interstitial carbon in an m-HfO2(010) stack contacted on both sides by TiN(001) electrodes, with an O excess of 3.7 nm⁻², in the electrode's outer plane at interface 1, 9.4×10¹³ per cm²
functional: PBEsol
remark: one site in one model; another form of the defect shifts it differently; only its sign was checked against measurements
ΔΦ_e, positive for increasing effective work function: 0.03 eV